Calculated properties

Within r2SCAN, an In atom (bonded to 6 O; to 5 O without the defect; 2.56 Å from the defect) at interstitial H (charge -1; as a hydroxyl; nearest metals In at 2.5 Å, In at 2.6 Å, In at 2.7 Å, Ga at 2.8 Å and Ga at 3.1 Å) in amorphous indium-gallium oxide (2:1 In:Ga) (remark: such values missed their lab check, which had only other elements; a learned potential made the glass; metals trap two of the electrons, and in HSE06 such forms are almost never as stable as charge +1; includes a lasting rearrangement of the glass; the sign means little, as η is near 1) is found to have a quadrupole coupling C_Q of ¹¹⁵In of -306 MHz and a field-gradient asymmetry η of 0.95.